B2 nickel monosilicide; SevenNet-0 (machine-learned potential); heat of formation: -0.33 eV per atom; vs experiment: NiSi (Pnma): formation enthalpy -89.6 kJ/mol, or -0.464 eV/atom (298 K)
VTaBe₂P₂ (space group P-6m2); DFT-PBEsol; heat of formation: -0.27 eV per atom
WHfSi₄ (space group Amm2); DFT-PBE; heat of formation: -0.20 eV per atom
SnSiO₄ (space group Cmmm); r²SCAN+D3(BJ); heat of formation: -2.29 eV per atom